Simulation summary

The Lu-vacancy pair (Lu_Hf–Va_O) in monoclinic hafnium oxide [P2₁/c] (charge 0, spin 1/2, on the O site with 3 Hf at a mean 2.08 Å, about C1 symmetry, nucleus: O with 3 Hf at 2.05 to 2.11 Å, 2.11 Å from the atom with the most spin) was studied in DD-PBE0 on HSE06 geometries (remark: the sign means little, as η is near 1), where its quadrupole coupling eQVzz/h of ¹⁷O equals 1.32 MHz.
Ge on Al's site next to N on O's site in alpha-Al2O3 [R-3c] (charge +1, spin 1/2, about C1 symmetry, nucleus: O with 4 Al at 1.85 to 1.99 Å, 2.73 Å from the atom with the most spin) was studied in r2SCAN on HSE06 geometries, where its quadrupole coupling eQVzz/h of ¹⁷O equals 2.28 MHz and its net spin on the atom (in its Voronoi cell) equals 0.014 electrons.
The Y-vacancy pair (Y_Hf–Va_O) in ordered Hf₀.₅Zr₀.₅O₂ [Pc] (polar orthorhombic phase, Hf and Zr in alternate (001) planes, charge 0, spin 1/2, on the O site with 2 Hf and 1 Zr at a mean 2.11 Å, about C1 symmetry, nucleus: O with 2 Hf at 2.08 to 2.34 Å and 2 Zr at 2.17 to 2.22 Å, 2.22 Å from the atom with the most spin) was studied in hybrid DFT (HSE06) (remark: the sign means little, as η is near 1), where its quadrupole coupling eQVzz/h of ¹⁷O equals 0.95 MHz and its field-gradient asymmetry η equals 0.99.
Within r2SCAN on HSE06 geometries, the Fe-Li pair (Fe_Ga–Li_Ga) in monoclinic gallium oxide (charge -1, spin 2, on the Ga site with 4 O at a mean 1.84 Å and the Ga site with 6 O at a mean 2.00 Å, about C1 symmetry, nucleus: O with 3 Ga at 1.86 to 2.07 Å and 1 Fe at 2.12 Å, 2.12 Å from the atom with the most spin) is found to have a quadrupole coupling eQVzz/h of ¹⁷O of -2.21 MHz and a net spin on the atom (in its Voronoi cell) of 0.059 electrons.
Within r2SCAN on HSE06 geometries, the Sc-Ta pair (Sc_Zr–Ta_Zr) in monoclinic zirconia (charge -1, spin 1/2, about C1 symmetry, nucleus: O with 1 Ta at 2.17 Å and 3 Zr at 2.17 to 2.28 Å, 2.17 Å from the atom with the most spin) is found to have a quadrupole coupling eQVzz/h of ¹⁷O of -1.00 MHz and a net spin on the atom (in its Voronoi cell) of 0.032 electrons.
Within r2SCAN on HSE06 geometries, a substitutional Mn impurity at the Mg site (Mn_Mg) in magnesium oxide (charge +1, spin 2, about D4h symmetry, nucleus: O with 1 Mn at 1.98 Å and 5 Mg at 2.12 to 2.26 Å, 1.98 Å from the atom with the most spin, mean of 4 alike) is found to have a quadrupole coupling eQVzz/h of ¹⁷O of -2.99 MHz and a net spin on the atom (in its Voronoi cell) of 0.020 electrons.
Within PBEsol on HSE06 geometries, an oxygen divacancy (Va_O–Va_O) in zircon-type ZrSiO₄ (charge -1, spin 1/2, about C2 symmetry, nucleus: O with 1 Si at 1.63 Å and 2 Zr at 2.14 to 2.27 Å, 4.03 Å from the atom with the most spin, mean of 2 alike) (remark: this charge is never the stable one; the sign means little, as η is near 1) is found to have a quadrupole coupling eQVzz/h of ¹⁷O of -2.41 MHz.
The Ge-Ge pair (Ge_Y–Ge_Y) in cubic yttrium oxide [Ia3̄] (charge +1, spin 1/2, on the Y site with 6 O at a mean 2.28 Å and the Y site with 6 O at a mean 2.28 Å, about C1 symmetry, nucleus: O with 1 Ge at 1.85 Å and 3 Y at 2.36 to 2.47 Å, 1.85 Å from the atom with the most spin) was studied in r2SCAN on HSE06 geometries (remark: this charge is never the stable one), where its quadrupole coupling eQVzz/h of ¹⁷O equals -4.87 MHz and its net spin on the atom (in its Voronoi cell) equals 0.059 electrons.
Vanadium (V, which isn't a vacancy) on Hf's site in HfSiO4 [I41/amd] (charge -1, spin 1, about Cs symmetry, nucleus: O with 1 Si at 1.62 Å, 1 V at 2.10 Å and 1 Hf at 2.22 Å, 2.1 Å from the atom with the most spin, mean of 2 alike) was studied in hybrid DFT (HSE06) (remark: the sign means little, as η is near 1), where its quadrupole coupling eQVzz/h of ¹⁷O equals 3.41 MHz and its field-gradient asymmetry η equals 0.95.